Relaxed structures from a DFT study of the recoil ejection of AlBr2 from the surface of initially bare Al(110), then modified (added Br: 8.9 per nm²)

They can include metastable forms, forms that only their symmetry keeps from distorting, and reference structures, such as a clean host or a free molecule. Many lattices were held, and may come from another functional. Learned potentials proposed many of the starting structures, and made any amorphous part.

A slab (64 Al and 8 Br atoms), relaxed in r2SCAN with the first 24 atoms held:
72
Lattice="11.281 0 0 0 7.9769 0 0 0 28.9" pbc="T T F"
Al 1.41 1.994 2
Al 4.23 1.994 2
Al 7.051 1.994 2
Al 9.871 1.994 2
Al 1.41 5.983 2
Al 4.23 5.983 2
Al 7.051 5.983 2
Al 9.871 5.983 2
Al 0 0 3.41
Al 2.82 0 3.41
Al 5.641 0 3.41
Al 8.461 0 3.41
Al 0 3.988 3.41
Al 2.82 3.988 3.41
Al 5.641 3.988 3.41
Al 8.461 3.988 3.41
Al 1.41 1.994 4.82
Al 4.23 1.994 4.82
Al 7.051 1.994 4.82
Al 9.871 1.994 4.82
Al 1.41 5.983 4.82
Al 4.23 5.983 4.82
Al 7.051 5.983 4.82
Al 9.871 5.983 4.82
Al 2.807 0.001 6.226
Al 8.477 0.001 6.224
Al 0 3.99 6.234
Al 5.642 3.99 6.232
Al 8.459 3.99 6.215
Al 0.01 0.001 6.265
Al 5.628 0.001 6.275
Al 2.824 3.989 6.291
Al 1.407 2.011 7.725
Al 4.219 2.014 7.718
Al 7.062 2.015 7.699
Al 9.88 2.008 7.717
Al 1.407 5.97 7.725
Al 4.22 5.966 7.718
Al 7.062 5.967 7.698
Al 9.88 5.973 7.717
Al 2.822 0.003 9.063
Al 5.623 0.004 9.118
Al 8.453 0.003 9.07
Al 5.646 3.991 9.097
Al 8.464 3.99 9.125
Al 11.277 0.003 9.151
Al 0.022 3.992 9.153
Al 2.816 3.992 9.243
Al 1.408 1.965 10.596
Al 4.242 1.98 10.592
Al 7.03 1.982 10.605
Al 1.408 6.019 10.597
Al 4.243 6.004 10.593
Al 7.033 5.997 10.601
Al 9.858 1.999 10.657
Al 9.858 5.982 10.658
Al 8.485 0.002 11.845
Al 2.779 0.003 11.879
Al 5.646 3.993 11.859
Al 8.407 3.988 11.943
Al 11.228 3.991 11.923
Al 11.275 0.004 12.02
Al 5.624 0.003 12.052
Br 1.023 3.997 13.941
Br 3.808 0.022 14.039
Br 7.385 7.962 13.983
Br 4.785 4.013 14.203
Br 11.194 0.011 14.325
Br 8.575 3.956 14.557
Al 6.563 3.977 15.839
Br 6.362 2.043 16.97
Br 6.44 5.901 16.999
